Simulation summary

Task: estimate the HSE result for ScZrRuFe [F-43m] (under biaxial strain of -2.25% in the (001) plane, other dimensions fixed).
Answer: calculated band gap 0.00 eV

Task: estimate the PET-OMAD-S (machine-learned potential) result for YSc2Ga2N5 [R-3m].
Answer: formation energy -1.22 eV/atom

Q: What does MACE-MPA-0 (machine-learned potential) give for Ga3AlN4 [P-43m] ([001] axis strained uniaxially by +0.8%)?
A: The energy relative to the unstrained cell is 0.329 meV/atom and the uniaxial stress, positive in tension is 1.177 GPa.

Q: What does HSE give for SrTiF6 [R-3m] ((0001)-plane biaxial strain: -0.75%)?
A: The calculated band gap is 6.56 eV.